Simulation summary

compound, space group, method, reflectance (450 nm) [%], reflectance (550 nm) [%], reflectance (633 nm) [%], reflectance (650 nm) [%]
NbVSi2As2, #99, r2SCAN, 54, 51, 49, 49